Computed values

an O vacancy with 2 La in place of 2 Hf beside it near the interface of amorphous HfO2 on amorphous SiO2, 1.2 Å into the amorphous HfO2 from interface 1 | DFT-r2SCAN (remark: one site in one model; a nearby site is lower; a lower state of another sort isn't counted; a lower structure may be missing; not checked against measurements) | passivation reaction energy (negative if exothermic) exchanging atoms with double hcp La and hcp Hf (Fermi level at mid-gap of amorphous HfO2): -1.79 eV
MoC (P-6m2), Ga migration by the vacancy mechanism, on Mo's site, paired with a vacancy of Mo | DFT-r2SCAN | Bader charge of Ga (at the transition state): 1.14 e | magnetic moment of Ga (at the transition state): 0 μB | relaxation volume (at the transition state): 1.6 Å³ | shortest Ga-C distance (at the transition state): 2.22 Å | shortest Ga-Mo distance (at the transition state): 2.79 Å
α-cristobalite SiO2(101) with 4.9 single silanols per nm², reaction O-InMe2* → O-In(CH2)* + CH4 (hydrogen transfer between ligands; following O-H* + InMe3 → O-InMe2* + CH4; the grafted In is bonded to one O and one OH of the surface), 1.63 nm² cell | ωB97M-V//r²SCAN+rVV10 (remark: not checked against measurements) | reaction energy (to the separated products, at the best site found): 2.71 eV
Al2O3 on Al0.25Ga0.75N(0001), O atom (bonded to 3 Al at 1.75 to 1.89 Å; 1.9 Å from the defect's centre; 3.0 Å into the amorphous Al2O3 from the interface at the Ga face (0001) of Al0.25Ga0.75N) at an O vacancy (charge +2; 2.7 Å into the amorphous Al2O3 from the interface at the Ga face (0001) of Al0.25Ga0.75N) in a stack | HSE06 ΔSCF (remark: atoms' shifts narrowly missed their lab check; one small model of the interface; the glass has partly ordered) | core-level O 1s binding-energy shift (relative to the same atom without the defect): 1.85 eV
In-Ga-Zn oxide (amorphous, 2:1:3 metal atomic ratio), O atom (bonded to 1 In, 1 Ga and 1 Zn; to 2 In, 1 Ga and 1 Zn without the defect; 2.65 Å from the defect) at an O vacancy holding two H (charge +2; as one H on metal and a hydroxyl; the missing O was bonded to 4 In; nearest metals In at 2.2 Å, In at 2.2 Å, In at 2.5 Å, Zn at 3.0 Å and In at 3.1 Å) | HSE06 on r²SCAN geometries (remark: such values missed their lab check; a learned potential made the glass; includes a lasting rearrangement of the glass) | quadrupole coupling C_Q of ¹⁷O: 4.75 MHz
zinc-blende gallium monophosphide (#216), (H_{i} + H_{i}) complex, charge 0, D2d symmetry, atom: the other of the defect's two H, with 1 H as neighbours | DFT-r2SCAN | single-atom (Einstein) wavenumber (stiffest axis, with all other atoms held): 2944 cm-1 | single-atom (Einstein) wavenumber (middle axis, with all other atoms held): 732 cm-1 | single-atom (Einstein) wavenumber (softest axis, with all other atoms held): 405 cm-1
pseudomorphic Al0.25Ga0.75As/GaAs(001), Al atom (bonded to 1 H at 1.70 Å and 4 As at 2.44 to 2.76 Å; bonded to the added H; 3.9 Å into the Al0.25Ga0.75As from the interface) at interstitial H (charge -1; 4.8 Å into the Al0.25Ga0.75As from the interface) in a stack | HSE06 ΔSCF (remark: atoms' shifts narrowly missed their lab check; one small model of the interface; the alloy is an ordered stand-in; the frozen core made Al's shifts 12% off in test molecules) | core-level Al 2p binding-energy shift (relative to the same atom without the defect): -0.74 eV
SiH2I adsorbed on Ni/Si-terminated NiSi(111) precovered with 1.9 dmap per nm², 1.54 nm² cell, dmap: 1-dimethylamino-2-propoxide | rev-vdW-DF2 (remark: the layer has a lower arrangement that the search missed) | shortest bond from adsorbate Si to surface Si: 2.34 Å | Si-H bond length within the adsorbate: 1.50 Å | Si-I bond length within the adsorbate: 2.53 Å